First-principles data

ωB97M-V//r2SCAN+rVV10 predicts that tricarbonyl(trimethylenemethane)ruthenium adsorbed on a full inhibitor layer of aniline (bound by aniline + OH* → C6H6N* + H2O; 4.2 per nm²) on a-HfO₂ slab with 6.7 surface OH per nm² (1.19 nm² of surface per supercell) (remark: not checked against measurements; one patch of a glass that a learned potential made) has a molecular ΔE_ads (negative for binding) of -0.53 eV.

transition-state theory with Eckart tunneling on PBE0-D3(BJ)//ωB97X-D3(BJ) predicts that the homogeneous gas-phase silylation step TiF₄ + SiH₄ → Ti(SiH₃)F₃ + HF (remark: not checked against measurements) has a log10(k_∞/cm³ molecule⁻¹ s⁻¹) at 100 °C of -39.4, a log10(k_∞/cm³ molecule⁻¹ s⁻¹) at 200 °C of -33.6, a log10(k_∞/cm³ molecule⁻¹ s⁻¹) at 300 °C of -29.8 and a log10(k_∞/cm³ molecule⁻¹ s⁻¹) at 400 °C of -27.1.

detailed balance with unit sticking on rev-vdW-DF2 gives Ni(CH2CHCH2)Cp adsorbed on Si-terminated NiSi2(111) (remark: this method missed its lab check on binding energies) a log10(k_d/s⁻¹) for desorption at 200 °C of 0.6, a log10(k_d/s⁻¹) for desorption at 300 °C of 3.6 and a log10(k_d/s⁻¹) for desorption at 400 °C of 5.7.

r2SCAN+rVV10//rev-vdW-DF2 predicts that the reaction H2* + Cl* → HCl* + H* on Rh(111) precovered with 7.0 Cl per nm² (1.01 nm² cell) (remark: the same calculation in rev-vdW-DF2 missed its lab check on clean surfaces' barriers; the slab's lower magnetic state isn't used) has a reaction barrier referenced to the separately adsorbed reactants of 0.76 eV and a transition-state energy relative to the separately adsorbed products of 1.00 eV.

dielectric-dependent range-separated hybrid r2SCAN gives Au_Pt point defect in suspended monolayer 1T-PtSe₂ a lowest-energy charge state for a mid-gap Fermi level of 0.00 e, an upper limit of the stable charge-state range of 1 e and a q_min (stable charge states) of -1 e.

optB88-vdW//rev-vdW-DF2 predicts that tetragonal W₅Si₃ (remark: not checked against measurements) has a Gibbs energy of formation, harmonic approximation, 200 °C of -0.079 eV/atom, a Gibbs energy of formation, harmonic approximation, 300 °C of -0.081 eV/atom and a Gibbs energy of formation, harmonic approximation, 400 °C of -0.084 eV/atom.

HSE06-D3(BJ)//r2SCAN+rVV10 predicts that the reaction H* + H* → H2(g) (recombinative desorption) at the two atoms of one dimer (Ge-H and Ge-H) on H-covered Si(001)-2×1, with its top layer of Ge (slab model with a 2.36 nm² lateral cell) (remark: r2SCAN+rVV10 missed its lab check on barriers) has an activation energy of 2.31 eV and an energy barrier of the reverse surface reaction, from adsorbed products of 0.88 eV.

r2SCAN+rVV10 predicts that bis(ethylcyclopentadienyl)ruthenium adsorbed on a full inhibitor layer of benzoic acid (bound by PhCOOH + OH* → C7H5O2* + H2O; 0.7 per nm²) on methylated amorphous SiO₂ with 2.8 Si-CH₃/nm² and 1.4 OH/nm² (model of SiOCH) (1.45 nm² of surface per supercell) (remark: not checked against measurements; one patch of a glass that a learned potential made; the slab may have a lower form) has a molecular ΔE_ads (negative for binding) of -0.80 eV.

transition-state theory on optB88-vdW//r2SCAN+rVV10 predicts that the reaction [C5H5N]* + MoO2Cl2 → [C5H5N]·MoO2Cl2 at a full inhibitor layer of pyridine (bound by pyridine → pyridine*; 0.9 per nm²) on amorphous Al2O3 with 7.2 OH per nm² (1.11 nm² cell, gas at 10 Pa) (remark: not checked against measurements; one patch of a glass that a learned potential made; the slab has a lower form; with estimated vibrations) has a log10 of the net rate per site in s⁻¹ at 250 °C, ignoring competing reactions of -3.5, a log10 of the net rate per site in s⁻¹ at 400 °C, ignoring competing reactions of -0.6 and a log10 of the net rate per site in s⁻¹ at 550 °C, ignoring competing reactions of -0.4.

HSE06 on r2SCAN geometries gives P-4m2 Si₃Ge with 3.8×10²⁰ As atoms/cm³ occupying 3.12% of the Ge positions (ordered alloy, neutral dopants in a periodic supercell, undoped r2SCAN lattice parameters, without SOC) (remark: this method missed its lab check) a calculated shift in band-gap energy when the undoped host is given as many electrons, balanced by a uniform positive background charge of -0.017 eV.

ωB97M-V//ωB97X-D3(BJ) predicts that gaseous SnH2(NMe2) (name: (dimethylamido)dihydridotin) (remark: not checked against measurements; spin-contaminated) has an IE_v of 7.36 eV.

optB88-vdW//r2SCAN+rVV10 predicts that the reaction Zr(NMe2)4 → Zr(NMe2)3* + NMe2* (Zr(NMe2)4 = tetrakis(dimethylamido)zirconium) at a full inhibitor layer of acetic acid (bound by AcOH → C2H3O2* + ½ H2; 7.4 per nm²) on bare (110) face of tungsten (1.48 nm² of surface per supercell) (remark: not checked against measurements; from a constrained structure, not a true saddle; the inhibitors move aside, over an unknown barrier) has a transition-state energy relative to the separated reactants of 5.66 eV, a reaction barrier from the adsorbed state of 6.44 eV and a TS energy on the inhibited surface relative to that on the uninhibited surface, each at its best site of 8.77 eV.

optB88-vdW//r2SCAN+rVV10 predicts that TiCl4 adsorbed on a full inhibitor layer of bis(dimethylamino)dimethylsilane (bound by SiMe2(NMe2)2 → SiC6H17N2* + ½ H2; 1.9 per nm²) on bare (0001) face of ruthenium (1.57 nm² of surface per supercell) (remark: not checked against measurements; it binds more strongly between the inhibitors; the adsorbed precursor is ionized, so this holds only at about one per cell) has a molecular ΔE_ads (negative for binding) of -1.00 eV.

PBE0-D4//rev-vdW-DF2 predicts that Hf(NO₃)₄ as a crystalline solid (molecular crystal, P21/c symmetry, primitive-cell Z = 4, hypothetical structure with the Ti analogue as template) (remark: the same calculation in rev-vdW-DF2 missed its lab check on differences between like compounds; melting and decomposition are ignored) has a log10 of the vapor pressure in Pa at -25 °C of 1.8, a log10 of the vapor pressure in Pa at 25 °C of 4.2, a log10 of the vapor pressure in Pa at 75 °C of 5.9 and a temperature giving 1 Torr saturation vapor pressure over the solid of 254 K.

PBE0-D3(BJ)/SMD//B3LYP-D4 gives the aqueous-phase reaction of HF, aided by H₃O⁺, with the silicon nitride model compound Si(NH₂)₃-NHSiH₃ to break the Si–N bond (3 extra explicit H2O, [preassociated etchant] = 1 M, associative mechanism) (remark: this method missed its lab check) a relative Gibbs energy of intermediate 3 (adduct, 25 °C, separated reactants = 0) of -151.5 kJ mol⁻¹, a Gibbs free energy of the fourth intermediate (adduct) relative to the separated reactants at 25 °C of -111.1 kJ mol⁻¹, a G(TS5) − G(separated reactants) for H transfer at 25 °C of -107.7 kJ mol⁻¹, a ΔG of the fifth intermediate (adduct) vs. separated reactants at 25 °C of -111.9 kJ mol⁻¹, a free-energy change at 25 °C on going from the separated reactants to the sixth transition state (cleavage of the Si-N bond) of -95.7 kJ mol⁻¹ and a G(product complex) − G(separated reactants) at 25 °C of -187.2 kJ mol⁻¹.

DD-RSH-CAM gives a Ge-on-Li substitution in ferroelectric LiNbO₃ (R3c, #161) a (3+/+) level relative to the valence band maximum of 4.94 eV and a (3+/+) level's depth below the conduction band minimum of 1.35 eV.